Calculated properties

SrCa2Ir (Cmcm, No. 63), neutral Ca-on-Sr antisite, pure-element reservoirs, 24-atom supercell / GGA-PBEsol / formation enthalpy -0.09 eV
Sr3Pd7In2 (C2/m, No. 12), neutral Pd-site vacancy (6-fold site), pure-element reservoirs, 36-atom supercell / HSE (remark: doubtful: it includes the strain energy of another functional's geometry) / formation enthalpy 1.89 eV
MgTiFe4 (F-43m), neutral Ti vacancy, 24-atom cell, from the pure elements / PET-OMat-S (machine-learned potential) / formation enthalpy 3.93 eV
In4GaAsSb4 (R3m, No. 160), neutral As self-interstitial, pure-element reservoirs, 30-atom supercell / HSE (remark: doubtful: it includes the strain energy of another functional's geometry) / formation enthalpy 2.28 eV
Sc2Co3Ga (R-3m, No. 166), neutral interstitial O atom, pure-element reservoirs, 24-atom supercell / r²SCAN (remark: doubtful: the cells may be in different spin or electronic states, so their differences needn't come from the stated change) / formation enthalpy -4.51 eV
TaSn2 (P3_112, No. 151), neutral Ta-on-Sn antisite, Ta-rich limit, 27-atom supercell / GGA-PBEsol / formation enthalpy 0.70 eV
CdGa4Bi4S (Cm), neutral Bi vacancy (site 4 of 4), 30-atom cell, from the pure elements / GGA-PBEsol (remark: doubtful) / formation enthalpy 2.01 eV
FeMn2S4 (Cm, No. 8), neutral S-site vacancy (site 2 of 3), pure-element reservoirs, 28-atom supercell / HSE (remark: doubtful: it includes the strain energy of another functional's geometry) / formation enthalpy 2.56 eV
LaCu4Al8 (Immm, No. 71), neutral Al self-interstitial, pure-element reservoirs, 26-atom supercell / GGA-PBEsol (remark: doubtful: a label or description may not fit the structure that was computed) / formation enthalpy 2.66 eV
PtIn5 (I4/mcm, No. 140), neutral In-site vacancy (10-fold site), Pt-rich limit, 24-atom supercell / optPBE-vdW (remark: doubtful: it includes the strain energy of another functional's geometry) / formation enthalpy -0.27 eV
Ti5Nb3C4 (Cm, No. 8), neutral Ti-site vacancy (site 1 of 4), pure-element reservoirs, 24-atom supercell / GGA-PBEsol / formation enthalpy 4.72 eV
MgCd2Se2Te (P3m1, No. 156), neutral Se-on-Te antisite, pure-element reservoirs, 24-atom supercell / r²SCAN / formation enthalpy -0.48 eV
YAgHfS4 (Imma, No. 74), neutral Ag-on-Y antisite, pure-element reservoirs, 28-atom supercell / SevenNet-l3i5 (machine-learned potential) / formation enthalpy 6.12 eV
Mo3Pt2Cu3 (P-4m2, No. 115), neutral Mo-on-Cu antisite (next to 4 Cu, 4 Mo and 4 Pt), pure-element reservoirs, 32-atom supercell / r2SCAN+SOC / formation enthalpy -0.23 eV
BaBiSe3 (P-1), neutral Ba interstitial, 30-atom cell, from the pure elements / LDA (remark: doubtful: it includes the strain energy of another functional's geometry) / formation enthalpy -1.68 eV
WMoSSe3, neutral Se vacancy (site 1 of 3) in a sheet, 36-atom cell, from the pure elements / optB88-vdW (remark: doubtful: it includes the strain energy of another functional's geometry) / formation enthalpy 2.12 eV
Ga6Al2NP7 (Pm, No. 6), neutral Ga-site vacancy (site 4 of 6), pure-element reservoirs, 32-atom supercell / MACE-MPA-0 (machine-learned potential) / formation enthalpy 3.06 eV
Sc2Cu2Bi (P4/mbm, No. 127), neutral Cu-site vacancy, pure-element reservoirs, 30-atom supercell / GGA-PBEsol / formation enthalpy 0.63 eV
Ba7BiSb2O2 (I4/mmm, No. 139), neutral interstitial H atom, pure-element reservoirs, 24-atom supercell / r2SCAN+SOC (remark: doubtful: it includes the strain energy of another functional's geometry) / formation enthalpy -0.58 eV
YScO2 (R-3m, No. 166), neutral O self-interstitial, pure-element reservoirs, 28-atom supercell / r²SCAN (remark: doubtful) / formation enthalpy -6.34 eV
Na3B20 (Cmmm), neutral B vacancy (site 2 of 6), 46-atom cell, B-rich / GGA-PBEsol / formation enthalpy 3.77 eV
W3MoS5Te3 (P3m1, No. 156), neutral Mo-on-W antisite (site 2 of 3), pure-element reservoirs, 36-atom supercell / rVV10 / formation enthalpy -0.27 eV
SrAuZn3 (I4mm, No. 107), neutral Au-site vacancy, pure-element reservoirs, 25-atom supercell / r²SCAN / formation enthalpy 1.61 eV
Sc2AsSb (P6_3/mmc, No. 194), neutral Sb-site vacancy, pure-element reservoirs, 32-atom supercell / GGA-PBEsol / formation enthalpy 2.84 eV